Calculated properties

Formula & Space group & Method & Result \\
\hline
CaBe2P2 & P-3m1 & r²SCAN+rVV10 & low-frequency dielectric constant 14.0 \\
TlPt$_{5}$Sb & P4/mmm & DFT-r2SCAN & density 17.32 g cm⁻³; ΔE vs. competing phases 18 meV atom⁻¹; cohesive energy (E$_{coh}$) 4.91 eV per atom; total density of states (TDOS) at E$_{F}$ 0.17 per eV per atom \\